formula & system & theory & remark & minimum hydrogen ion kinetic energy to reach the recoil threshold for any stable defect [eV] & minimum helium ion kinetic energy to reach the recoil threshold for any stable defect [eV] & minimum boron ion kinetic energy to reach the recoil threshold for any stable defect [eV] & minimum fluorine ion kinetic energy to reach the recoil threshold for any stable defect [eV] & minimum argon ion kinetic energy to reach the recoil threshold for any stable defect [eV] & minimum arsenic ion kinetic energy to reach the recoil threshold for any stable defect [eV] \\
\hline
As2 Ga1 In1 & knocked-on gallium atom, CuAu-ordered zinc blende, PKA bonded to 4 As, 144-atom supercell, 0 K, recoil along [-0.75 1 0.93], 65° from the nearest bond direction, impact parameter 2.0 Å to the In atom 3.6 Å ahead & r2SCAN molecular dynamics & not checked against measurements; from the kinematics of one head-on collision with a free atom & 141 & 38.6 & 17.1 & 11.8 & 8.56 & 7.94 \\